hydroxylated m-HfO2(-111) with 2.3 terminal OH, 2.3 bridging OH and 2.3 H2O per nm², C atom (in C5H5Mg; bonded to H, 2 C and Mg; one of 5 alike) of the adsorbed product of the step O-H* + MgCp2 → O-Mg(C5H5)* + CpH, adsorbate coverage of 0.76 per nm² by PBEsol ΔSCF on r2SCAN+rVV10 geometries (remark: not checked against measurements; the product may have lower forms) => C 1s CLS (zero at C attached to H, 2 C and Mg in gas-phase Mg(Cp)2) -1.15 eV
vacancy-compensated Ga-doped Pca2₁ ZrO2, Ga on 6.25% of cation sites and vacancies on 1.56% of O sites, coherent with the (111) plane of the polar phase at -1% biaxial strain, in its own most stable orientation, one SQS supercell (Zr30Ga2O63) by HSE06 on r2SCAN+rVV10 geometries (remark: not checked against measurements; the polar phase is strongly distorted; the best-oriented polar phase is strongly distorted) => energy of the highest filled state with respect to the polar Pca2_1 film's, with the anions as the alignment reference 0.00 eV, CBM position referenced to the CBM of the polar Pca21 film, using anion alignment 0.00 eV
diamond cubic Si [Fd-3m], C on Si's site next to S on Si's site, in its lowest form at each charge by r²SCAN => (0/+) thermodynamic transition level above the valence band edge 0.19 eV, pressure coefficient of ε(+1/0) − EV -13 meV/GPa, pressure dependence of the (+1/0) level depth below EC, d(EC − ET)/dP -5 meV/GPa
[Ga(C10H8N2)(H2O)4]³⁺ complex in water, octahedral, singlet, ligand bound by 2 ring N; ligand, in any protonation state: 2,2′-bipyridine by ωB97M-V/SMD//B3LYP-D4 with no outer waters => HOMO level -9.630 eV, LUMO energy (may be a diffuse state) -0.801 eV, continuum solvation free energy ΔG_solv -1675.7 kJ mol⁻¹, total dipole moment (COM origin) 16.16 D
4H-SiC [P63mc], B on Si's site next to Cl on C's site, 4H polytype, charge -1, spin 1/2, on the hexagonal site of C and the quasi-cubic site of Si, about C1 symmetry, nucleus: Si with 4 C at 1.88 to 1.90 Å, 2.67 Å from the atom with the most spin by DD-PBE0 on HSE06 geometries => N↑ − N↓ in the atom's Voronoi cell 0.060 electrons
single interstitial Ga atom in a-WN, optimized from starting points in the largest free-volume pockets, avg. over sites by PBEsol on r2SCAN geometries (remark: the same calculation in r2SCAN missed its lab check; a learned potential made the glass; some hops end in hardly any well; the glass settled further at some sites; a lower path may be missing; an estimate, as the glass settled further at some sites; other atoms move most in some hops; single hops understate the barrier to diffusion) => saddle-point solution energy of the lowest-barrier hop vs. bulk Ga 2.43 eV
α-cristobalite SiO2(101) with 4.9 single silanols per nm², band of the Si-O stretch of OH bonded to Si (mixed with the bend of OH bonded to Ge; motion of the slab's own bonds; 4 modes per cell) at the reacting site before the step Ge-O-H* + Hf(NMe2)4 → Ge-O-Hf(NMe2)3* + HNMe2 (earlier: GeCl4 binds at O-H and loses Cl as HCl, then H2O replaces the grafted group's Cl with OH, releasing HCl (three times)), 1.6 nm² cell by rev-vdW-DF2 (remark: such values missed their lab check in r2SCAN+rVV10) => intensity-weighted mean harmonic frequency 899 cm⁻¹
As dangling bond (backed by one Al, one Ga and one In) with added NH2 near the interface of Al2O3 on As-terminated In0.5Ga0.5As(001), 0.8 Å inside In0.5Ga0.5As from interface 2, where its bottom As-terminated (001) surface meets Al2O3 by HISS (remark: one site in one model; shallow levels aren't counted; a lower structure may be missing; the passivant also bonds to other atoms) => lowest-energy charge state over the entire In0.5Ga0.5As bandgap 0.00 e
2H-WSe2, nitrogen-on-selenium substitution, 2H polytype, at the measured lattice, charge 0, C3v symmetry, local vibrational mode: the 2nd highest of 3, 2-fold degenerate by r²SCAN => harmonic ¹⁴N → ¹⁵N isotope shift for the defect N atom -19.0 cm⁻¹
bare Pt(111), ordered monolayer of the phosphonic acid C6H7O3P (R-PO(OH)2 → RPO3H* + ½ H2, R = phenyl), 5 molecules per nm², 2 per cell by BEEF-vdW on rev-vdW-DF2 geometries (remark: not checked against measurements) => bare-substrate work function 5.91 eV
clean InAs (110) facet, neutral Bi atom on As's site, 1.57 nm² simulation cell by RPBE//r2SCAN+rVV10 (remark: r2SCAN+rVV10 missed its lab check) => segregation energy from the sixth atomic layer to the top atomic layer, negative if favourable -0.71 eV, E_seg(6→2), negative = favourable -0.10 eV, subsurface segregation energy from layer 6 to layer 3, negative if favored -0.13 eV, segregation energy to the 4th atomic layer from the 6th (negative = energetically favored) -0.01 eV
bare w-ZnO(10-10), ordered monolayer of the carboxylic acid C7HF5O2 (R-COOH → RCOO* + H*, R = pentafluorophenyl, H* on a surface anion), coverage 2.39 molecules nm⁻², 2 per surface cell by rev-vdW-DF2 => average number of molecule–surface bonds 2 per molecule, average O(molecule)–Zn(surface) bond distance 2.02 Å